Relaxed structures from a DFT study of Sn on C's site at the 30° Shockley partial in C (Fd-3m)

They can include metastable forms and reference structures, such as a clean host or a free molecule. Learned potentials proposed many of the starting structures, and made any amorphous part.

The defect in the dipole's cell (C575Sn, charge -1, net moment 1 μB), relaxed in r2SCAN:
576
Lattice="13.4648 -12.3769 0.6472 12.7765 12.3769 -0.4994 0 0 10.0687" pbc="T T T"
C 7.864 4.344 -0.153
C 7.865 5.897 -0.166
C 10.814 3.851 -0.054
C 16.619 4.386 -0.078
C 16.612 5.914 -0.086
C 9.337 6.426 -0.097
C 18.057 6.431 -0.128
C 9.354 7.981 -0.073
C 9.401 1.781 -0.025
C 13.768 1.802 0.006
C 10.846 2.31 -0.018
C 15.204 2.325 -0.017
C 15.178 3.863 -0.046
C 12.269 4.367 -0.042
C 12.262 5.908 -0.046
C 13.717 6.421 -0.043
C 13.732 7.96 -0.024
C 10.838 8.485 -0.02
C 15.181 8.47 -0.036
C 15.21 10.01 0.003
C 8.115 -0.293 0.132
C 9.505 0.236 0.073
C 10.909 10.032 0.052
C 12.365 10.545 0.063
C 8.14 -1.855 0.205
C 6.737 -3.943 0.312
C 6.737 -2.457 0.303
C 5.284 -4.43 0.376
C 19.851 -3.836 0.367
C 19.83 -2.241 0.361
C 3.862 -1.861 0.474
C 21.406 -1.757 0.632
C 3.893 -0.282 0.565
C 2.514 0.251 0.63
C 2.634 1.815 0.746
C 25.898 -0.261 0.782
C 24.479 0.272 0.821
C 4.132 2.316 0.805
C 21.52 -0.209 0.887
C 4.161 3.861 0.862
C 21.671 2.393 1.002
C 21.682 3.913 1.013
C 5.644 4.356 0.976
C 7.122 6.442 1.044
C 20.231 1.905 1.116
C 8.61 3.837 1.142
C 18.786 4.413 1.11
C 18.783 5.931 1.107
C 6.03 -0.438 1.203
C 7.184 1.742 1.155
C 15.938 1.818 1.241
C 8.639 2.291 1.188
C 17.366 2.356 1.199
C 13.002 3.855 1.224
C 17.346 3.886 1.17
C 10.072 4.364 1.184
C 14.448 4.372 1.214
C 10.067 5.913 1.178
C 14.441 5.908 1.208
C 11.533 6.423 1.21
C 15.888 6.423 1.187
C 11.55 7.967 1.234
C 15.897 7.954 1.199
C 13.015 8.479 1.248
C 14.558 -0.253 1.321
C 18.882 -0.197 1.307
C 11.649 0.252 1.328
C 15.989 0.273 1.293
C 11.589 1.795 1.264
C 13.031 2.315 1.254
C 13.063 10.024 1.296
C 14.512 10.537 1.291
C 11.758 -10.537 1.396
C 13.212 -10.026 1.394
C 13.24 -8.484 1.432
C 14.701 -7.975 1.446
C 11.779 -4.377 1.446
C 13.22 -3.861 1.433
C 13.176 -2.318 1.397
C 10.279 -1.817 1.413
C 14.608 -1.8 1.385
C 10.221 -0.273 1.357
C 7.348 0.201 1.351
C 10.35 -7.958 1.474
C 10.35 -6.428 1.481
C 14.707 -6.432 1.461
C 11.795 -5.914 1.459
C 16.169 -5.922 1.489
C 16.153 -4.373 1.473
C 8.883 -3.884 1.495
C 17.616 -3.851 1.51
C 8.857 -2.346 1.462
C 17.57 -2.301 1.457
C 19.049 -1.755 1.509
C 20.213 0.433 1.467
C 19.116 -6.455 1.615
C 7.455 -5.937 1.561
C 7.45 -4.418 1.556
C 6.014 -1.911 1.552
C 20.592 -4.364 1.68
C 4.563 -3.918 1.66
C 4.582 -2.394 1.676
C 22.081 -3.865 1.817
C 4.744 0.212 1.796
C 22.115 -2.317 1.899
C 1.796 -0.27 1.873
C 0.378 0.26 1.912
C 23.633 -1.818 1.952
C 23.748 -0.253 2.061
C 22.359 0.277 2.124
C 4.867 1.764 2.059
C 22.391 1.855 2.207
C 6.386 2.246 2.303
C 6.385 3.821 2.285
C 20.957 4.424 2.294
C 7.856 5.92 2.342
C 18.084 1.858 2.45
C 19.5 2.45 2.362
C 19.501 3.937 2.354
C 7.859 4.353 2.357
C 16.619 4.39 2.438
C 16.612 5.917 2.431
C 9.33 6.435 2.418
C 18.059 6.432 2.39
C 9.34 7.992 2.448
C 18.103 0.297 2.515
C 9.393 1.778 2.495
C 13.769 1.804 2.522
C 10.843 2.307 2.5
C 15.204 2.326 2.498
C 10.813 3.85 2.462
C 15.179 3.864 2.47
C 12.268 4.367 2.475
C 12.262 5.908 2.469
C 13.718 6.422 2.472
C 13.733 7.962 2.49
C 10.825 8.49 2.494
C 15.186 8.473 2.478
C 10.875 10.034 2.55
C 15.223 10.015 2.515
C 13.919 -10.549 2.638
C 12.44 -1.805 2.645
C 12.392 -0.26 2.593
C 16.705 -0.237 2.568
C 9.466 0.238 2.604
C 13.821 0.26 2.57
C 12.347 10.546 2.566
C 11.051 -10.014 2.68
C 15.389 -10.036 2.658
C 11.069 -8.476 2.713
C 15.423 -8.494 2.705
C 12.519 -7.967 2.701
C 12.522 -6.429 2.712
C 13.973 -5.917 2.713
C 9.613 -4.389 2.741
C 13.955 -4.376 2.699
C 11.048 -3.867 2.706
C 15.401 -3.861 2.704
C 11.013 -2.326 2.672
C 15.348 -2.315 2.654
C 8.118 -1.837 2.727
C 16.782 -1.791 2.652
C 8.024 -0.303 2.66
C 16.896 -7.991 2.752
C 8.182 -6.438 2.796
C 16.904 -6.44 2.767
C 9.625 -5.919 2.752
C 18.375 -5.927 2.831
C 18.363 -4.365 2.806
C 6.718 -3.9 2.834
C 6.704 -2.356 2.825
C 19.819 -2.262 2.833
C 5.281 -4.421 2.894
C 19.843 -3.831 2.875
C 3.897 -1.86 2.987
C 3.998 -0.302 3.068
C 2.561 0.246 3.128
C 21.39 -1.775 3.161
C 20.257 0.422 3.178
C 25.881 -0.262 3.302
C 21.576 -0.228 3.347
C 24.459 0.269 3.343
C 2.645 1.81 3.256
C 4.136 2.308 3.317
C 4.162 3.858 3.375
C 20.25 1.897 3.54
C 21.676 2.392 3.497
C 21.684 3.913 3.523
C 5.643 4.355 3.489
C 18.786 4.413 3.636
C 18.783 5.931 3.631
C 7.117 6.447 3.558
C 18.928 -0.2 3.729
C 7.161 1.735 3.68
C 8.632 2.285 3.704
C 17.362 2.358 3.71
C 8.606 3.833 3.654
C 13.002 3.855 3.741
C 17.345 3.887 3.686
C 10.071 4.362 3.697
C 14.448 4.372 3.731
C 10.067 5.912 3.691
C 14.441 5.908 3.725
C 11.534 6.423 3.722
C 15.887 6.423 3.705
C 11.553 7.967 3.745
C 15.895 7.952 3.717
C 14.551 -0.252 3.841
C 11.653 0.252 3.837
C 15.977 0.274 3.812
C 11.59 1.796 3.779
C 15.934 1.819 3.758
C 13.032 2.315 3.771
C 13.018 8.479 3.758
C 13.066 10.023 3.799
C 14.515 10.537 3.797
C 11.751 -10.541 3.914
C 13.208 -10.027 3.911
C 13.237 -8.486 3.949
C 13.218 -3.861 3.949
C 13.173 -2.318 3.91
C 17.52 -2.296 3.922
C 10.282 -1.817 3.926
C 14.601 -1.8 3.894
C 18.976 -1.765 3.918
C 10.229 -0.271 3.864
C 7.271 0.2 3.935
C 10.35 -7.959 3.989
C 14.698 -7.976 3.963
C 10.351 -6.428 3.998
C 14.704 -6.434 3.977
C 11.795 -5.915 3.976
C 16.163 -5.924 4.004
C 11.779 -4.377 3.964
C 16.143 -4.376 3.984
C 8.884 -3.884 4.006
C 17.593 -3.853 4.01
C 8.859 -2.347 3.975
C 19.111 -6.455 4.129
C 7.456 -5.937 4.07
C 7.451 -4.418 4.064
C 20.579 -4.353 4.197
C 4.559 -3.921 4.182
C 4.571 -2.401 4.212
C 5.988 -1.907 4.162
C 22.074 -3.853 4.351
C 1.807 -0.272 4.375
C 4.663 0.218 4.379
C 0.388 0.26 4.413
C 22.124 -2.303 4.452
C 23.634 -1.815 4.464
C 5.973 -0.435 4.526
C 23.707 -0.25 4.589
C 4.846 1.773 4.588
C 22.262 0.298 4.654
C 22.358 1.854 4.723
C 6.379 2.256 4.822
C 6.382 3.822 4.8
C 20.96 4.415 4.809
C 7.866 5.897 4.844
C 18.099 1.854 4.946
C 19.532 2.349 4.872
C 19.521 3.893 4.867
C 7.863 4.345 4.866
C 16.612 5.914 4.949
C 9.338 6.427 4.93
C 18.057 6.431 4.907
C 18.172 0.344 4.992
C 9.401 1.781 5.009
C 13.768 1.803 5.04
C 10.846 2.31 5.016
C 15.203 2.325 5.015
C 10.814 3.852 4.979
C 15.178 3.863 4.988
C 12.268 4.368 4.991
C 16.618 4.386 4.956
C 12.262 5.909 4.986
C 13.717 6.421 4.989
C 9.359 7.984 4.961
C 13.731 7.961 5.007
C 10.844 8.487 5.004
C 15.18 8.47 4.996
C 15.208 10.01 5.033
C 13.923 -10.55 5.149
C 16.749 -1.787 5.146
C 12.387 -0.261 5.112
C 16.728 -0.231 5.063
C 9.505 0.236 5.108
C 13.817 0.259 5.089
C 10.922 10.033 5.054
C 12.371 10.545 5.07
C 11.039 -10.018 5.197
C 15.391 -10.039 5.172
C 11.065 -8.479 5.229
C 15.423 -8.497 5.22
C 12.517 -7.969 5.218
C 12.521 -6.429 5.23
C 13.973 -5.918 5.23
C 13.956 -4.376 5.217
C 11.048 -3.866 5.224
C 15.401 -3.859 5.221
C 11.013 -2.326 5.191
C 15.334 -2.31 5.161
C 19.569 -2.267 5.178
C 8.141 -1.855 5.24
C 12.442 -1.805 5.164
C 8.116 -0.293 5.167
C 16.894 -7.996 5.267
C 8.18 -6.438 5.312
C 16.899 -6.446 5.282
C 9.624 -5.92 5.269
C 18.363 -5.936 5.345
C 9.611 -4.388 5.258
C 18.343 -4.378 5.316
C 6.737 -3.943 5.347
C 6.737 -2.457 5.338
C 5.284 -4.43 5.41
C 19.782 -3.813 5.353
C 3.861 -1.861 5.506
C 3.892 -0.283 5.598
C 2.513 0.25 5.662
C 21.583 -1.73 5.783
C 25.899 -0.261 5.805
C 24.482 0.273 5.845
C 2.632 1.813 5.778
C 4.13 2.314 5.838
C 21.557 -0.217 5.946
C 4.158 3.857 5.895
C 21.67 2.391 6.03
C 21.681 3.912 6.044
C 5.642 4.352 6.005
C 7.14 6.413 6.046
C 20.232 1.896 6.15
C 18.787 4.409 6.144
C 18.783 5.929 6.141
C 18.8 -1.643 6.232
C 6.029 -0.438 6.237
C 7.184 1.743 6.188
C 8.639 2.292 6.22
C 17.368 2.347 6.227
C 8.611 3.838 6.172
C 17.348 3.88 6.202
C 10.074 4.363 6.215
C 14.449 4.372 6.248
C 10.071 5.911 6.209
C 14.441 5.908 6.242
C 11.536 6.424 6.241
C 15.888 6.423 6.222
C 15.896 7.954 6.233
C 18.832 -0.155 6.258
C 15.989 0.274 6.324
C 11.59 1.795 6.298
C 15.939 1.816 6.274
C 13.032 2.315 6.289
C 13.002 3.855 6.259
C 11.558 7.968 6.265
C 13.02 8.479 6.279
C 13.066 10.023 6.324
C 14.512 10.536 6.322
C 11.759 -10.537 6.424
C 13.212 -10.026 6.425
C 13.182 -2.317 6.433
C 17.477 -2.276 6.431
C 10.281 -1.816 6.449
C 14.615 -1.798 6.417
C 10.222 -0.272 6.392
C 14.56 -0.253 6.355
C 7.348 0.202 6.385
C 11.651 0.252 6.363
C 13.24 -8.485 6.465
C 10.35 -7.959 6.507
C 14.699 -7.977 6.479
C 10.351 -6.428 6.515
C 14.705 -6.434 6.494
C 11.796 -5.914 6.493
C 16.164 -5.927 6.522
C 11.781 -4.377 6.482
C 16.15 -4.375 6.507
C 8.884 -3.884 6.529
C 13.223 -3.86 6.468
C 17.603 -3.851 6.532
C 8.858 -2.346 6.497
C 20.213 0.411 6.481
C 19.111 -6.465 6.641
C 7.456 -5.938 6.595
C 7.45 -4.418 6.591
C 6.013 -1.911 6.586
C 20.61 -4.425 6.706
C 4.563 -3.918 6.694
C 4.58 -2.394 6.71
C 4.743 0.212 6.83
C 22.135 -3.868 6.864
C 1.796 -0.271 6.905
C 0.38 0.259 6.943
C 22.329 -2.284 6.955
C 23.748 -1.821 6.985
C 23.783 -0.24 7.093
C 4.867 1.763 7.094
C 22.4 0.324 7.154
C 22.407 1.875 7.235
C 6.387 2.246 7.337
C 6.386 3.82 7.319
C 20.958 4.423 7.328
C 19.505 2.443 7.396
C 19.503 3.932 7.388
C 7.864 4.348 7.391
C 7.868 5.906 7.377
C 18.059 6.43 7.424
C 18.105 0.3 7.546
C 9.393 1.78 7.529
C 18.089 1.853 7.488
C 10.844 2.307 7.535
C 15.208 2.323 7.534
C 10.813 3.85 7.497
C 15.181 3.862 7.505
C 12.268 4.367 7.509
C 16.622 4.384 7.474
C 12.263 5.908 7.504
C 16.613 5.914 7.466
C 9.342 6.425 7.454
C 13.718 6.422 7.507
C 9.37 7.979 7.483
C 13.734 7.962 7.526
C 10.851 8.486 7.534
C 15.186 8.473 7.513
C 12.396 -0.26 7.629
C 16.709 -0.234 7.607
C 9.466 0.239 7.639
C 13.826 0.259 7.607
C 13.772 1.802 7.557
C 10.933 10.033 7.602
C 15.221 10.015 7.55
C 12.373 10.544 7.615
C 13.919 -10.551 7.67
C 11.06 -10.003 7.712
C 15.387 -10.039 7.692
C 11.075 -8.47 7.746
C 15.42 -8.5 7.739
C 12.522 -7.964 7.735
C 12.525 -6.426 7.747
C 13.977 -5.915 7.749
C 13.961 -4.373 7.737
C 11.05 -3.866 7.741
C 15.412 -3.857 7.746
C 11.017 -2.326 7.708
C 15.362 -2.311 7.706
Sn 19.993 -2.184 7.654
C 12.447 -1.805 7.682
C 16.794 -1.778 7.697
C 8.024 -0.302 7.695
C 16.889 -8.001 7.786
C 16.895 -6.459 7.801
C 8.182 -6.439 7.83
C 9.626 -5.919 7.786
C 9.614 -4.389 7.775
C 8.118 -1.837 7.761
C 18.352 -5.961 7.864
C 5.281 -4.422 7.928
C 18.363 -4.423 7.853
C 19.858 -4.108 7.944
C 6.718 -3.901 7.868
C 6.703 -2.356 7.859
C 3.896 -1.86 8.022
C 3.997 -0.302 8.103
C 2.56 0.245 8.163
C 20.287 0.418 8.227
C 21.769 -1.671 8.258
C 25.894 -0.26 8.342
C 2.644 1.809 8.291
C 21.679 -0.165 8.393
C 24.478 0.275 8.381
C 4.136 2.306 8.352
C 4.162 3.854 8.411
C 21.684 2.402 8.534
C 5.644 4.349 8.527
C 20.258 1.898 8.575
C 21.687 3.917 8.559
C 7.14 6.409 8.62
C 7.161 1.736 8.716
C 8.632 2.286 8.741
C 8.607 3.834 8.694
C 17.348 3.881 8.725
C 10.073 4.361 8.735
C 18.787 4.411 8.671
C 10.07 5.908 8.729
C 18.783 5.93 8.665
C 15.888 6.422 8.739
C 18.93 -0.182 8.829
C 11.591 1.796 8.814
C 15.939 1.815 8.799
C 13.033 2.315 8.806
C 17.368 2.348 8.755
C 13.003 3.855 8.776
C 14.449 4.371 8.765
C 14.441 5.908 8.76
C 11.537 6.421 8.761
C 11.559 7.965 8.787
C 15.895 7.952 8.752
C 13.022 8.478 8.8
C 13.072 10.022 8.848
C 14.518 10.536 8.841
C 13.212 -10.024 8.947
C 14.619 -1.799 8.942
C 10.229 -0.271 8.899
C 14.56 -0.253 8.882
C 11.654 0.252 8.872
C 15.988 0.272 8.856
C 11.758 -10.535 8.95
C 13.24 -8.483 8.985
C 10.354 -7.955 9.024
C 14.7 -7.975 8.998
C 10.353 -6.426 9.032
C 14.707 -6.431 9.014
C 11.797 -5.913 9.011
C 16.169 -5.924 9.041
C 11.782 -4.376 8.999
C 16.159 -4.372 9.027
C 8.884 -3.884 9.04
C 13.224 -3.86 8.986
C 8.859 -2.347 9.008
C 13.183 -2.317 8.952
C 17.564 -2.287 9.036
C 10.282 -1.817 8.96
C 7.271 0.2 8.97
C 7.456 -5.938 9.104
C 7.451 -4.419 9.098
C 17.626 -3.855 9.066
C 19.116 -6.47 9.171
C 4.558 -3.921 9.217
C 4.57 -2.402 9.246
C 5.987 -1.907 9.197
C 18.944 -1.675 9.211
C 20.604 -4.424 9.252
C 22.106 -3.869 9.374
C 1.809 -0.272 9.414
C 4.663 0.218 9.415
C 22.225 -2.297 9.491
C 23.688 -1.818 9.548
C 0.392 0.26 9.454
C 5.973 -0.435 9.56
C 23.73 -0.241 9.64
C 4.846 1.772 9.623
C 22.294 0.332 9.696
C 22.371 1.872 9.767
C 6.383 3.82 9.84
C 20.961 4.416 9.845
C 6.379 2.255 9.859
C 19.534 2.352 9.912
C 19.522 3.895 9.902
C 18.104 1.851 10.011
C 12.387 -0.261 10.147
C 16.746 -0.236 10.119
C 13.818 0.259 10.125
C 18.189 0.332 10.076
C 13.924 -10.549 10.186
C 11.046 -10.009 10.236
C 15.393 -10.037 10.208
C 11.012 -2.325 10.224
C 15.357 -2.311 10.226
C 12.442 -1.805 10.198
C 16.792 -1.79 10.229
C 11.069 -8.474 10.265
C 15.425 -8.494 10.255
C 12.52 -7.966 10.253
C 16.898 -7.993 10.303
C 8.18 -6.437 10.347
C 12.524 -6.427 10.265
C 16.906 -6.441 10.319
C 9.624 -5.919 10.304
C 13.976 -5.916 10.266
C 9.611 -4.387 10.292
C 13.96 -4.374 10.253
C 11.047 -3.866 10.258
C 15.411 -3.858 10.262
C 18.379 -5.931 10.386
C 18.372 -4.365 10.365
